Relaxed structures from a DFT study of an adlayer of CH3 on Al-terminated D023-ZrAl3(110)

They can include metastable forms and reference structures, such as a clean host or a free molecule. Learned potentials proposed many of the starting structures, and made any amorphous part.

A slab (Al66C12H36Zr18), relaxed in rev-vdW-DF2 with the first 48 atoms held:
132
Lattice="12.1265 0 0 -0.2084 12.1247 0 0 0 25" pbc="T T F"
Al 6.063 0 6
Al 0.993 1.01 6
Al 8.05 2.021 6
Al 2.979 3.031 6
Al 10.036 4.042 6
Al 4.966 5.052 6
Al -0.104 6.062 6
Al 6.952 7.073 6
Al 1.882 8.083 6
Al 8.938 9.094 6
Al 3.869 10.104 6
Al 10.925 11.114 6
Al 3.529 0.505 7.417
Zr 10.662 1.439 7.417
Zr 5.437 2.602 7.417
Al 0.444 3.537 7.417
Al 7.502 4.546 7.417
Zr 2.508 5.481 7.417
Zr 9.41 6.644 7.417
Al 4.416 7.579 7.417
Al 11.474 8.588 7.417
Zr 6.481 9.523 7.417
Zr 1.256 10.685 7.417
Al 8.389 11.62 7.417
Al 6.063 0 8.834
Al 0.993 1.01 8.834
Al 8.05 2.021 8.834
Al 2.979 3.031 8.834
Al 10.036 4.042 8.834
Al 4.966 5.052 8.834
Al -0.104 6.062 8.834
Al 6.952 7.073 8.834
Al 1.882 8.083 8.834
Al 8.938 9.094 8.834
Al 3.869 10.104 8.834
Al 10.925 11.114 8.834
Zr 3.451 0.581 10.25
Al 10.584 1.516 10.25
Al 5.515 2.525 10.25
Zr 0.522 3.46 10.25
Zr 7.423 4.623 10.25
Al 2.43 5.558 10.25
Al 9.488 6.567 10.25
Zr 4.495 7.502 10.25
Zr 11.396 8.665 10.25
Al 6.403 9.599 10.25
Al 1.334 10.608 10.25
Zr 8.467 11.543 10.25
Al 10.035 4.043 11.457
Al 6.077 0.018 11.638
Al 3.843 10.122 11.647
Al 1.001 1 11.713
Al 8.041 2.055 11.671
Al 2.99 2.994 11.724
Al 4.976 5.06 11.715
Al 11.981 6.049 11.657
Al 6.948 7.065 11.701
Al 1.865 8.092 11.651
Al 8.965 9.098 11.716
Al 10.912 11.098 11.766
Zr 2.485 5.482 12.951
Zr 6.474 9.536 12.967
Zr 10.668 1.454 13.114
Zr 5.423 2.596 13.104
Zr 9.365 6.635 13.075
Zr 1.228 10.662 13.138
Al 8.329 11.666 13.146
Al 3.56 0.424 13.243
Al 7.339 4.643 13.25
Al 4.368 7.634 13.215
Al 0.503 3.487 13.304
Al 11.461 8.484 13.276
Al 10.017 4.057 14.008
Al 7.987 2.254 14.5
Al 2.986 3.24 14.497
Al 12.007 5.956 14.496
Al 6.886 7.252 14.511
Al 1.933 7.918 14.48
Al 3.906 10.109 14.511
Al 5.96 12.06 14.474
Al 1.192 1.131 14.569
Al 8.758 9.354 14.627
Al 10.91 11.152 14.572
Al 4.732 5.384 14.681
H 5.507 2.415 15.443
H 1.346 10.216 15.422
H 10.404 1.684 15.465
H 9.345 6.446 15.514
C 10.448 0.593 15.691
C 4.429 2.524 15.737
C 0.303 10.469 15.729
C 8.261 6.485 15.793
H 9.443 0.313 16.023
H 4.126 1.538 16.11
H 7.984 5.47 16.099
H -0.081 9.531 16.157
C 6.441 11.912 16.427
C 8.119 2.728 16.469
C 11.76 5.591 16.471
C 2.166 7.633 16.46
C 3.72 10.401 16.501
H 0.426 11.199 16.542
H 11.114 0.537 16.561
C 1.429 1.502 16.552
H 4.474 3.222 16.589
C 5.117 5.66 16.643
C 9.274 9.496 16.583
H 7.519 12.067 16.562
H 8.974 3.397 16.671
H 10.852 5.003 16.685
H 2.051 6.558 16.65
H 8.248 7.14 16.679
H 6.227 10.884 16.747
H 3.918 11.456 16.74
H 1.874 2.49 16.757
H 7.206 3.27 16.762
H 3.183 7.916 16.759
H 0.495 5.022 16.854
H 5.358 6.709 16.885
H 9.937 8.661 16.86
H 2.723 10.151 16.881
H 9.747 10.425 16.931
H 2.087 0.751 17.018
H 5.933 5.033 17.03
H 11.686 6.526 17.049
H 6.122 0.483 17.097
H 0.469 1.505 17.088
H 8.219 1.868 17.143
H 1.456 8.173 17.105
H 8.331 9.4 17.147
H 4.45 9.793 17.057
H 4.194 5.419 17.195

A slab (Al66C12H36Zr18), relaxed in rev-vdW-DF2 with the first 48 atoms held:
132
Lattice="12.1265 0 0 -0.2084 12.1247 0 0 0 25" pbc="T T F"
Al 6.063 0 6
Al 0.993 1.01 6
Al 8.05 2.021 6
Al 2.979 3.031 6
Al 10.036 4.042 6
Al 4.966 5.052 6
Al -0.104 6.062 6
Al 6.952 7.073 6
Al 1.882 8.083 6
Al 8.938 9.094 6
Al 3.869 10.104 6
Al 10.925 11.114 6
Al 3.529 0.505 7.417
Zr 10.662 1.439 7.417
Zr 5.437 2.602 7.417
Al 0.444 3.537 7.417
Al 7.502 4.546 7.417
Zr 2.508 5.481 7.417
Zr 9.41 6.644 7.417
Al 4.416 7.579 7.417
Al 11.474 8.588 7.417
Zr 6.481 9.523 7.417
Zr 1.256 10.685 7.417
Al 8.389 11.62 7.417
Al 6.063 0 8.834
Al 0.993 1.01 8.834
Al 8.05 2.021 8.834
Al 2.979 3.031 8.834
Al 10.036 4.042 8.834
Al 4.966 5.052 8.834
Al -0.104 6.062 8.834
Al 6.952 7.073 8.834
Al 1.882 8.083 8.834
Al 8.938 9.094 8.834
Al 3.869 10.104 8.834
Al 10.925 11.114 8.834
Zr 3.451 0.581 10.25
Al 10.584 1.516 10.25
Al 5.515 2.525 10.25
Zr 0.522 3.46 10.25
Zr 7.423 4.623 10.25
Al 2.43 5.558 10.25
Al 9.488 6.567 10.25
Zr 4.495 7.502 10.25
Zr 11.396 8.665 10.25
Al 6.403 9.599 10.25
Al 1.334 10.608 10.25
Zr 8.467 11.543 10.25
Al 5.836 12.118 11.449
Al 0.984 1.016 11.636
Al 10.039 4.012 11.641
Al 8.037 1.986 11.673
Al 4.947 5.036 11.709
Al -0.083 6.076 11.653
Al 6.912 7.057 11.733
Al 1.898 8.083 11.656
Al 8.94 9.106 11.719
Al 3.875 10.122 11.659
Al 10.926 11.093 11.695
Al 2.929 3.006 11.806
Zr 10.68 1.401 12.97
Zr 9.418 6.62 12.96
Zr 1.253 10.729 12.978
Al 3.489 0.488 13.141
Zr 5.402 2.59 13.123
Zr 6.49 9.517 13.105
Al 0.322 3.581 13.204
Zr 2.51 5.451 13.172
Al 4.331 7.624 13.224
Al 7.551 4.447 13.328
Al 11.492 8.647 13.285
Al 8.621 11.419 13.475
Al 5.973 12.096 13.993
Al 1.024 1.074 14.409
Al 8.145 1.865 14.498
Al 10.028 3.975 14.507
Al 5.167 5.214 14.519
Al 11.892 6.158 14.463
Al 7.175 7.07 14.489
Al 1.894 8.214 14.51
Al 3.806 10.284 14.487
Al 2.939 2.987 14.802
Al 9.268 8.827 14.796
Al 11.058 11.212 14.82
H 2.331 5.776 15.448
H 5.706 2.36 15.46
H 6.277 9.593 15.455
C 4.631 2.344 15.741
C 6.304 8.492 15.661
C 2.439 4.714 15.773
H 5.285 8.19 15.924
H 4.413 1.321 16.071
H 1.472 4.479 16.239
C 1.645 1.8 16.291
C 11.624 6.53 16.422
C 4.006 10.791 16.44
C 7.848 1.506 16.471
C 10.279 3.675 16.483
C 5.636 5.481 16.484
C 2.248 8.102 16.497
H 1.721 0.756 16.643
H 0.683 2.227 16.616
H 4.605 2.991 16.632
H 3.191 4.775 16.576
H 11.796 7.599 16.607
H 6.919 8.444 16.571
H 4.772 11.567 16.605
H 7.007 0.824 16.678
H 10.236 2.6 16.701
H 6.646 5.891 16.667
H 10.573 6.312 16.654
H 3.33 8.114 16.687
H 11.26 4.05 16.806
C 9.224 8.879 16.8
H 3.044 11.186 16.805
C 11.018 11.461 16.808
H 8.757 1.036 16.875
H 2.416 2.314 16.885
H 11.541 0.368 17.029
H 7.665 2.436 17.034
H 5.641 4.507 16.996
H 4.923 6.146 16.997
H 1.843 7.198 16.965
H 1.81 8.975 17.008
H 9.511 4.18 17.091
H 0.128 5.961 17.12
H 4.279 9.942 17.08
H 8.862 7.906 17.169
H 10.231 9.022 17.207
H 8.579 9.674 17.203
H 11.718 10.781 17.324
H 10.024 11.325 17.252

A slab (Al66C12H36Zr18), relaxed in rev-vdW-DF2 with the first 48 atoms held:
132
Lattice="12.1265 0 0 -0.2084 12.1247 0 0 0 25" pbc="T T F"
Al 6.063 0 6
Al 0.993 1.01 6
Al 8.05 2.021 6
Al 2.979 3.031 6
Al 10.036 4.042 6
Al 4.966 5.052 6
Al -0.104 6.062 6
Al 6.952 7.073 6
Al 1.882 8.083 6
Al 8.938 9.094 6
Al 3.869 10.104 6
Al 10.925 11.114 6
Al 3.529 0.505 7.417
Zr 10.662 1.439 7.417
Zr 5.437 2.602 7.417
Al 0.444 3.537 7.417
Al 7.502 4.546 7.417
Zr 2.508 5.481 7.417
Zr 9.41 6.644 7.417
Al 4.416 7.579 7.417
Al 11.474 8.588 7.417
Zr 6.481 9.523 7.417
Zr 1.256 10.685 7.417
Al 8.389 11.62 7.417
Al 6.063 0 8.834
Al 0.993 1.01 8.834
Al 8.05 2.021 8.834
Al 2.979 3.031 8.834
Al 10.036 4.042 8.834
Al 4.966 5.052 8.834
Al -0.104 6.062 8.834
Al 6.952 7.073 8.834
Al 1.882 8.083 8.834
Al 8.938 9.094 8.834
Al 3.869 10.104 8.834
Al 10.925 11.114 8.834
Zr 3.451 0.581 10.25
Al 10.584 1.516 10.25
Al 5.515 2.525 10.25
Zr 0.522 3.46 10.25
Zr 7.423 4.623 10.25
Al 2.43 5.558 10.25
Al 9.488 6.567 10.25
Zr 4.495 7.502 10.25
Zr 11.396 8.665 10.25
Al 6.403 9.599 10.25
Al 1.334 10.608 10.25
Zr 8.467 11.543 10.25
Al 10.018 4.029 11.454
Al 6.095 0.004 11.641
Al 1.877 8.068 11.638
Al 3.881 10.127 11.64
Al 1.001 1.031 11.716
Al 8.039 2.042 11.665
Al 3.002 3.001 11.707
Al 4.97 5.059 11.713
Al 11.993 6.03 11.661
Al 8.941 9.091 11.704
Al 10.894 11.107 11.724
Al 6.927 7.068 11.767
Zr 2.481 5.465 12.966
Zr 1.258 10.669 12.971
Zr 10.662 1.436 13.097
Zr 5.428 2.609 13.101
Zr 9.393 6.63 13.095
Zr 6.492 9.511 13.135
Al 3.559 0.473 13.165
Al 7.394 4.577 13.222
Al 4.286 7.651 13.195
Al 8.37 11.626 13.218
Al 0.549 3.402 13.341
Al 11.518 8.505 13.33
Al 10.084 4.011 14.004
Al 6.15 0.02 14.458
Al 8.039 2.184 14.494
Al 2.975 3.199 14.507
Al -0.073 5.939 14.489
Al 1.867 8.024 14.518
Al 9.14 9.206 14.545
Al 3.745 10.202 14.46
Al 11.145 11.104 14.5
Al 4.757 5.364 14.644
Al 6.952 7.102 14.611
Al 1.27 0.86 14.657
H 6.211 9.774 15.428
H 10.482 1.463 15.487
H 5.503 2.503 15.464
H 9.478 6.196 15.508
C 10.541 0.369 15.724
C 4.417 2.514 15.749
C 6.36 8.71 15.727
C 8.399 6.279 15.772
H 9.536 0.058 16.026
H 8.071 5.269 16.049
H 4.183 1.499 16.088
H 5.393 8.418 16.161
C 3.412 10.631 16.402
C 6.307 12.027 16.449
C 8.213 2.618 16.47
C 11.81 5.516 16.455
C 2.078 7.768 16.502
H 7.1 8.769 16.538
C 9.571 9.405 16.518
H 11.193 0.348 16.611
C 1.302 1.429 16.598
H 4.4 3.187 16.62
C 5.167 5.54 16.622
H 2.345 10.442 16.589
H 3.598 11.699 16.585
H 7.387 11.869 16.593
H 9.008 3.362 16.651
H 10.972 4.831 16.662
H 1.988 6.702 16.746
H 8.387 6.907 16.676
H 10.592 9.782 16.703
H 0.47 2.124 16.801
H 0.6 5.034 16.831
H 3.069 8.104 16.834
H 2.226 1.917 16.935
H 7.274 3.046 16.856
H 5.791 11.184 16.921
H 6.234 0.814 16.993
H 5.884 4.779 16.961
H 11.637 6.432 17.043
H 5.543 6.516 16.958
H 9.537 8.418 17.005
H 8.874 10.078 17.041
H 8.453 1.742 17.085
H 4.209 5.383 17.147
H 1.32 8.322 17.08
H 3.995 10.056 17.136
H 1.177 0.534 17.229

A slab (Al66C12H36Zr18), relaxed in rev-vdW-DF2 with the first 48 atoms held:
132
Lattice="12.1265 0 0 -0.2084 12.1247 0 0 0 25" pbc="T T F"
Al 6.063 0 6
Al 0.993 1.01 6
Al 8.05 2.021 6
Al 2.979 3.031 6
Al 10.036 4.042 6
Al 4.966 5.052 6
Al -0.104 6.062 6
Al 6.952 7.073 6
Al 1.882 8.083 6
Al 8.938 9.094 6
Al 3.869 10.104 6
Al 10.925 11.114 6
Al 3.529 0.505 7.417
Zr 10.662 1.439 7.417
Zr 5.437 2.602 7.417
Al 0.444 3.537 7.417
Al 7.502 4.546 7.417
Zr 2.508 5.481 7.417
Zr 9.41 6.644 7.417
Al 4.416 7.579 7.417
Al 11.474 8.588 7.417
Zr 6.481 9.523 7.417
Zr 1.256 10.685 7.417
Al 8.389 11.62 7.417
Al 6.063 0 8.834
Al 0.993 1.01 8.834
Al 8.05 2.021 8.834
Al 2.979 3.031 8.834
Al 10.036 4.042 8.834
Al 4.966 5.052 8.834
Al -0.104 6.062 8.834
Al 6.952 7.073 8.834
Al 1.882 8.083 8.834
Al 8.938 9.094 8.834
Al 3.869 10.104 8.834
Al 10.925 11.114 8.834
Zr 3.451 0.581 10.25
Al 10.584 1.516 10.25
Al 5.515 2.525 10.25
Zr 0.522 3.46 10.25
Zr 7.423 4.623 10.25
Al 2.43 5.558 10.25
Al 9.488 6.567 10.25
Zr 4.495 7.502 10.25
Zr 11.396 8.665 10.25
Al 6.403 9.599 10.25
Al 1.334 10.608 10.25
Zr 8.467 11.543 10.25
Al 8.021 2.028 11.476
Al 11.996 6.079 11.644
Al 1.894 8.101 11.638
Al 6.065 0.006 11.667
Al 1.025 1.023 11.727
Al 2.986 3.018 11.702
Al 10.005 4.054 11.664
Al 4.986 5.055 11.71
Al 8.948 9.079 11.717
Al 3.858 10.131 11.655
Al 10.936 11.074 11.714
Al 6.939 7.076 11.755
Zr 10.638 1.44 12.94
Zr 2.497 5.49 12.958
Zr 5.421 2.598 13.112
Zr 9.383 6.621 13.141
Al 4.335 7.633 13.146
Zr 6.482 9.529 13.11
Zr 1.242 10.681 13.095
Al 3.459 0.548 13.232
Al 0.381 3.591 13.216
Al 7.409 4.557 13.26
Al 11.506 8.497 13.264
Al 8.441 11.546 13.267
Al 8.066 2.001 14.056
Al 6.216 0.007 14.489
Al 2.906 3.21 14.483
Al 10.04 3.868 14.494
Al -0.061 6.02 14.512
Al 1.956 8.003 14.473
Al 3.798 10.309 14.486
Al 10.921 11.317 14.482
Al 4.777 5.318 14.632
Al 6.947 7.094 14.554
Al 9.11 9.232 14.578
Al 0.752 1.339 14.679
H 9.547 6.212 15.448
H 6.134 9.695 15.421
H 1.293 10.478 15.409
H 5.386 2.44 15.515
C 8.503 6.487 15.722
C 6.222 8.612 15.679
C 0.221 10.597 15.723
C 4.293 2.479 15.763
H 5.222 8.304 16.002
H 4.012 1.469 16.082
H -0.081 9.611 16.096
H 8.092 5.57 16.169
C 6.784 0.104 16.438
C 2.394 7.808 16.432
H 7.861 0.343 16.487
C 9.905 3.45 16.467
C 11.908 6.064 16.521
H 8.612 7.237 16.516
C 3.721 10.689 16.475
C 1.147 1.6 16.638
H 9.391 2.483 16.603
H 4.257 3.146 16.639
C 5.294 5.433 16.591
H 3.422 8.128 16.645
H 6.88 8.611 16.559
C 9.359 9.574 16.561
H 0.288 11.291 16.576
H 2.323 6.739 16.675
H 3.883 11.762 16.653
H 9.723 10.594 16.773
H 1.395 2.645 16.889
H 10.924 3.326 16.866
H 5.972 4.606 16.854
H 10.946 5.7 16.897
H 5.761 6.366 16.935
H -0.082 7.091 16.887
H 2.73 10.437 16.874
H 6.241 0.873 17.006
H 1.958 0.96 17.014
H 0.573 5.441 16.97
H 10.09 8.87 16.991
H 6.438 11.269 16.959
H 9.386 4.194 17.09
H 1.729 8.362 17.111
H 8.42 9.48 17.126
H 4.464 10.147 17.075
H 0.224 1.356 17.19
H 4.363 5.325 17.171

A slab (Al66C14H42Zr18), relaxed in rev-vdW-DF2 with the first 48 atoms held:
140
Lattice="12.1265 0 0 -0.2084 12.1247 0 0 0 25" pbc="T T F"
Al 6.063 0 6
Al 0.993 1.01 6
Al 8.05 2.021 6
Al 2.979 3.031 6
Al 10.036 4.042 6
Al 4.966 5.052 6
Al -0.104 6.062 6
Al 6.952 7.073 6
Al 1.882 8.083 6
Al 8.938 9.094 6
Al 3.869 10.104 6
Al 10.925 11.114 6
Al 3.529 0.505 7.417
Zr 10.662 1.439 7.417
Zr 5.437 2.602 7.417
Al 0.444 3.537 7.417
Al 7.502 4.546 7.417
Zr 2.508 5.481 7.417
Zr 9.41 6.644 7.417
Al 4.416 7.579 7.417
Al 11.474 8.588 7.417
Zr 6.481 9.523 7.417
Zr 1.256 10.685 7.417
Al 8.389 11.62 7.417
Al 6.063 0 8.834
Al 0.993 1.01 8.834
Al 8.05 2.021 8.834
Al 2.979 3.031 8.834
Al 10.036 4.042 8.834
Al 4.966 5.052 8.834
Al -0.104 6.062 8.834
Al 6.952 7.073 8.834
Al 1.882 8.083 8.834
Al 8.938 9.094 8.834
Al 3.869 10.104 8.834
Al 10.925 11.114 8.834
Zr 3.451 0.581 10.25
Al 10.584 1.516 10.25
Al 5.515 2.525 10.25
Zr 0.522 3.46 10.25
Zr 7.423 4.623 10.25
Al 2.43 5.558 10.25
Al 9.488 6.567 10.25
Zr 4.495 7.502 10.25
Zr 11.396 8.665 10.25
Al 6.403 9.599 10.25
Al 1.334 10.608 10.25
Zr 8.467 11.543 10.25
Al 3.872 10.12 11.446
Al 6.065 0.001 11.646
Al 8.047 2.031 11.64
Al 10.048 4.038 11.641
Al -0.101 6.08 11.636
Al 1.904 8.093 11.649
Al 0.978 1.008 11.683
Al 2.95 3.025 11.747
Al 4.961 5.036 11.685
Al 8.939 9.082 11.678
Al 6.94 7.036 11.751
Al 10.893 11.088 11.761
Zr 10.645 1.411 13.099
Zr 5.405 2.596 13.096
Zr 2.499 5.49 13.095
Zr 9.399 6.63 13.097
Zr 6.491 9.498 13.073
Zr 1.265 10.696 13.102
Al 3.461 0.533 13.224
Al 0.387 3.546 13.17
Al 7.511 4.47 13.192
Al 4.443 7.499 13.187
Al 11.471 8.568 13.182
Al 8.299 11.629 13.212
Al 3.877 10.111 13.991
Al 11.991 6.207 14.443
Al 1.063 1.208 14.534
Al 7.97 2.071 14.467
Al 2.961 3.107 14.527
Al 10.141 3.973 14.457
Al 5.118 5.165 14.529
Al 2.052 8.093 14.458
Al 9.101 9.206 14.511
Al 5.823 12.062 14.457
Al 6.982 7.12 14.564
Al 11.02 11.11 14.566
H 10.179 1.449 15.403
H 5.501 2.209 15.392
H 9.527 6.234 15.434
H 6.146 9.689 15.427
H 2.219 5.734 15.452
H 1.572 10.52 15.478
C 10.336 0.384 15.691
C 4.441 2.392 15.682
C 2.276 4.644 15.672
C 8.449 6.32 15.695
C 6.265 8.625 15.716
C 0.486 10.547 15.715
H 9.349 0.01 15.987
H 1.276 4.354 16.012
H 8.124 5.319 15.999
H 4.077 1.427 16.054
H 5.277 8.309 16.076
H 0.239 9.553 16.105
C 10.595 3.81 16.429
C 11.862 6.679 16.412
C 2.602 8.218 16.415
C 1.386 1.434 16.532
C 7.823 2.363 16.47
H 4.51 3.089 16.528
H 2.953 4.587 16.535
C 5.446 5.381 16.528
H 11.825 7.774 16.502
C 9.365 9.485 16.511
H 0.419 11.263 16.546
C 5.772 11.777 16.468
H 10.968 0.444 16.589
H 11.657 4.041 16.591
H 8.442 6.969 16.583
H 6.956 8.658 16.57
H 3.158 9.152 16.613
H 8.14 3.384 16.72
H 3.278 7.382 16.654
H 6.791 2.256 16.82
H 1.807 2.405 16.826
H 10.432 2.786 16.785
H 5.982 6.295 16.82
H 10.28 10.018 16.805
H 4.994 11.048 16.755
H 6.736 11.368 16.811
H 2.085 0.66 16.885
H 6.047 4.533 16.887
H 10.94 6.296 16.862
H 8.521 10.059 16.924
H 5.792 0.567 17.039
H 0.575 6.312 17.018
H 9.416 8.515 17.026
H 0.448 1.339 17.1
H 8.439 1.673 17.062
H 10.01 4.475 17.078
H 4.505 5.404 17.099
H 1.768 8.188 17.128

A slab (Al66C14H42Zr18), relaxed in rev-vdW-DF2 with the first 48 atoms held:
140
Lattice="12.1265 0 0 -0.2084 12.1247 0 0 0 25" pbc="T T F"
Al 6.063 0 6
Al 0.993 1.01 6
Al 8.05 2.021 6
Al 2.979 3.031 6
Al 10.036 4.042 6
Al 4.966 5.052 6
Al -0.104 6.062 6
Al 6.952 7.073 6
Al 1.882 8.083 6
Al 8.938 9.094 6
Al 3.869 10.104 6
Al 10.925 11.114 6
Al 3.529 0.505 7.417
Zr 10.662 1.439 7.417
Zr 5.437 2.602 7.417
Al 0.444 3.537 7.417
Al 7.502 4.546 7.417
Zr 2.508 5.481 7.417
Zr 9.41 6.644 7.417
Al 4.416 7.579 7.417
Al 11.474 8.588 7.417
Zr 6.481 9.523 7.417
Zr 1.256 10.685 7.417
Al 8.389 11.62 7.417
Al 6.063 0 8.834
Al 0.993 1.01 8.834
Al 8.05 2.021 8.834
Al 2.979 3.031 8.834
Al 10.036 4.042 8.834
Al 4.966 5.052 8.834
Al -0.104 6.062 8.834
Al 6.952 7.073 8.834
Al 1.882 8.083 8.834
Al 8.938 9.094 8.834
Al 3.869 10.104 8.834
Al 10.925 11.114 8.834
Zr 3.451 0.581 10.25
Al 10.584 1.516 10.25
Al 5.515 2.525 10.25
Zr 0.522 3.46 10.25
Zr 7.423 4.623 10.25
Al 2.43 5.558 10.25
Al 9.488 6.567 10.25
Zr 4.495 7.502 10.25
Zr 11.396 8.665 10.25
Al 6.403 9.599 10.25
Al 1.334 10.608 10.25
Zr 8.467 11.543 10.25
Al 8.023 2.025 11.636
Al 10.04 4.055 11.633
Al -0.104 6.086 11.639
Al 1.895 8.086 11.634
Al 3.854 10.106 11.65
Al 1.01 1.013 11.702
Al 2.968 3.021 11.733
Al 4.962 5.039 11.692
Al 8.94 9.092 11.7
Al 10.923 11.085 11.707
Al 5.842 12.12 11.652
Al 6.929 7.048 11.754
Zr 10.64 1.446 12.946
Zr 5.414 2.571 13.101
Al 0.39 3.56 13.128
Zr 2.508 5.463 13.098
Zr 9.39 6.633 13.104
Zr 6.469 9.505 13.085
Zr 1.224 10.678 13.077
Al 3.454 0.491 13.179
Al 7.518 4.449 13.199
Al 4.357 7.572 13.179
Al 11.449 8.575 13.205
Al 8.403 11.603 13.25
Al 1.96 8.081 14.45
Al 8.083 2.053 14.487
Al 2.951 3.028 14.524
Al 10.17 3.916 14.452
Al 5.132 5.135 14.514
Al 11.981 6.177 14.452
Al 6.994 7.082 14.533
Al 3.772 10.284 14.468
Al 10.882 11.33 14.483
Al 6.009 12.048 14.452
Al 0.794 1.277 14.618
Al 9.048 9.264 14.551
H 5.498 2.092 15.381
H 2.2 5.659 15.379
H 9.608 6.276 15.364
H 5.998 9.584 15.368
H 1.221 10.47 15.411
C 4.438 2.284 15.668
C 2.35 4.592 15.66
C 8.554 6.466 15.67
C 6.168 8.522 15.658
C 0.144 10.554 15.716
H 4.057 1.32 16.025
H 5.192 8.138 15.973
H -0.153 9.551 16.04
H 1.382 4.275 16.065
H 8.222 5.512 16.102
C 7.857 2.574 16.432
C 10.675 3.661 16.387
C 11.807 6.531 16.443
C 2.376 7.951 16.432
C 6.526 11.89 16.407
H 4.504 2.965 16.528
H 11.735 3.899 16.546
H 3.07 4.632 16.487
C 5.38 5.469 16.505
H 8.641 7.202 16.482
H 6.816 8.586 16.544
C 9.298 9.582 16.538
C 3.685 10.697 16.45
H 7.608 12.057 16.507
C 1.303 1.408 16.576
H 10.545 2.588 16.587
H 8.073 3.643 16.56
H 11.906 7.61 16.624
H 3.428 8.199 16.615
H 0.185 11.212 16.598
H 3.965 11.739 16.644
H 6.833 2.407 16.782
H 6.274 6.039 16.792
H 10.833 6.22 16.832
H 2.211 6.941 16.821
H 2.658 10.56 16.811
H 9.647 10.604 16.761
H 6.318 10.881 16.78
H 1.985 0.593 16.856
H 1.754 2.35 16.918
H 4.516 6.025 16.9
H 5.465 4.511 17.041
H 0.442 6.024 17.048
H 1.768 8.637 17.037
H 10.035 8.884 16.963
H 6.217 0.47 17.07
H 0.363 1.294 17.14
H 8.531 2.014 17.095
H 10.09 4.224 17.126
H 8.355 9.472 17.092
H 4.336 10.07 17.073

A slab (Al66C14H42Zr18), relaxed in rev-vdW-DF2 with the first 48 atoms held:
140
Lattice="12.1265 0 0 -0.2084 12.1247 0 0 0 25" pbc="T T F"
Al 6.063 0 6
Al 0.993 1.01 6
Al 8.05 2.021 6
Al 2.979 3.031 6
Al 10.036 4.042 6
Al 4.966 5.052 6
Al -0.104 6.062 6
Al 6.952 7.073 6
Al 1.882 8.083 6
Al 8.938 9.094 6
Al 3.869 10.104 6
Al 10.925 11.114 6
Al 3.529 0.505 7.417
Zr 10.662 1.439 7.417
Zr 5.437 2.602 7.417
Al 0.444 3.537 7.417
Al 7.502 4.546 7.417
Zr 2.508 5.481 7.417
Zr 9.41 6.644 7.417
Al 4.416 7.579 7.417
Al 11.474 8.588 7.417
Zr 6.481 9.523 7.417
Zr 1.256 10.685 7.417
Al 8.389 11.62 7.417
Al 6.063 0 8.834
Al 0.993 1.01 8.834
Al 8.05 2.021 8.834
Al 2.979 3.031 8.834
Al 10.036 4.042 8.834
Al 4.966 5.052 8.834
Al -0.104 6.062 8.834
Al 6.952 7.073 8.834
Al 1.882 8.083 8.834
Al 8.938 9.094 8.834
Al 3.869 10.104 8.834
Al 10.925 11.114 8.834
Zr 3.451 0.581 10.25
Al 10.584 1.516 10.25
Al 5.515 2.525 10.25
Zr 0.522 3.46 10.25
Zr 7.423 4.623 10.25
Al 2.43 5.558 10.25
Al 9.488 6.567 10.25
Zr 4.495 7.502 10.25
Zr 11.396 8.665 10.25
Al 6.403 9.599 10.25
Al 1.334 10.608 10.25
Zr 8.467 11.543 10.25
Al 6.053 0 11.631
Al 8.057 2.021 11.643
Al 2.982 3.032 11.622
Al 10.025 4.039 11.649
Al -0.104 6.055 11.631
Al 1.887 8.089 11.637
Al 3.868 10.092 11.647
Al 4.985 5.078 11.698
Al 6.959 7.078 11.715
Al 10.953 11.143 11.698
Al 1.033 1.046 11.78
Al 8.979 9.134 11.771
Zr 2.523 5.457 12.942
Zr 5.413 2.637 12.963
Al 3.589 0.511 13.128
Zr 10.71 1.467 13.131
Al 0.459 3.585 13.126
Zr 9.43 6.666 13.084
Zr 6.508 9.533 13.1
Zr 1.278 10.726 13.134
Al 11.611 8.56 13.182
Al 8.369 11.743 13.201
Al 7.41 4.596 13.351
Al 4.482 7.472 13.36
Al 5.946 0.136 14.421
Al 2.962 2.976 14.384
Al 9.899 4.115 14.442
Al 0.045 5.918 14.42
Al 3.931 9.975 14.442
Al 7.984 2.03 14.492
Al 1.904 7.994 14.486
Al 8.917 9.081 14.545
Al 10.782 10.996 14.489
Al 1.078 1.07 14.739
Al 6.881 6.919 14.656
Al 4.812 4.964 14.78
H 10.438 1.668 15.405
H 9.976 6.601 15.356
H 6.351 9.95 15.358
H 1.413 10.404 15.406
C 9.882 7.68 15.617
C 11.513 1.647 15.693
C 7.414 9.822 15.666
C 1.391 11.479 15.694
H 10.89 8.048 15.83
H 7.741 10.813 16.002
H 11.732 2.649 16.075
H 2.385 11.688 16.103
C 5.37 0.406 16.338
C 2.263 2.318 16.256
C 9.464 4.337 16.411
C 0.234 5.394 16.359
C 4.167 9.608 16.425
H 4.32 0.118 16.471
H 5.448 1.489 16.52
C 8.155 1.588 16.465
H 8.381 4.196 16.541
H -0.06 4.349 16.515
C 1.518 8.131 16.473
H 7.345 9.156 16.537
C 10.489 10.641 16.48
H 0.682 11.487 16.536
H 7.953 0.525 16.644
H 11.519 0.964 16.555
H 3.312 2.261 16.595
H 1.81 3.253 16.611
H 1.302 5.487 16.6
H 9.32 7.66 16.56
H 4.123 8.518 16.569
C 4.402 5.035 16.748
C 6.882 6.837 16.665
H 0.478 7.866 16.696
H 1.779 1.515 16.832
H 9.705 5.345 16.766
H 5.134 9.954 16.801
H 9.644 10 16.757
H 9.15 1.804 16.866
H 3.397 4.625 16.916
H 1.693 9.132 16.878
H 11.383 10.157 16.903
H 6.814 5.789 16.981
H 2.161 7.433 17.029
H 10.308 11.59 17.006
H 7.431 2.168 17.056
H 9.978 3.629 17.074
H 11.794 6 17.079
H 4.402 6.056 17.15
H 6.005 7.368 17.061
H 3.399 10.06 17.064
H 5.751 12.009 17.104
H 7.766 7.252 17.162
H 5.108 4.434 17.346
